DFT results

Q: What does PBE give for cubic C1 Ge3 Si4 (P4̄3m, #215)?
A: The average DOS within approximately ±0.4 eV of the Fermi level is 0.096 states/eV per atom, the polycrystalline shear modulus in the Voigt-Reuss-Hill approximation is 65.11 GPa, the Young's modulus E in the Hill approximation is 157.9 GPa, the energy of mixing ΔE_mix (reference states: SiGe and SiC, both in space group F4̄3m) is 268.2 meV per atom, the polycrystalline Poisson's ratio ν (Hill average) is 0.213 and the empirically predicted hardness HV is 9.831 GPa.

Q: What does PBEsol give for ZrTiSi2 (Pmc21)?
A: The average DOS within approximately ±0.4 eV of the Fermi level is 0.372 states/eV per atom.

Task: estimate the PBE result for HfZr (P-6m2).
Answer: average DOS within approximately ±0.4 eV of the Fermi level 0.956 states/eV per atom

Q: What does MACE-MPA-0 (machine-learned potential) give for rhombohedral Cd1 Ga2 O4 (R3m, #160)?
A: The K0 is 118 GPa.